| Crystal | Symmetry | Functional | Result |
|---|---|---|---|
| monoclinic Pd₃NiCs₂F₁₂ | C2/m | r2SCAN+U shifted to the HSE06 gap | refractive index at 589 nm (at 16° from a) 1.83; refractive index at 589 nm (at 51° from c) 1.94; refractive index at 589 nm (along b) 2.18 |
| Pd3Bi2As2 | P21/c | r2SCAN | states at the Fermi level per eV per atom of its element (Pd 4d) 0.29; states at the Fermi level per eV per atom of its element (Bi 6s) 0.046; states at the Fermi level per eV per atom of its element (Bi 6p) 0.48; states at the Fermi level per eV per atom of its element (As 4s) 0.061; states at the Fermi level per eV per atom of its element (As 4p) 0.63 |
| triclinic Cm₂(C₂O₄)₃·6H₂O | P1̄ | r2SCAN+rVV10 | volume 10 Å³ per atom |
| Ba3Zn2Ge2 | C2/m | r2SCAN | colour CIELAB (L*) 72; colour CIELAB (a*) -2; colour CIELAB (b*) 4; colour CIELAB (C*) 4 |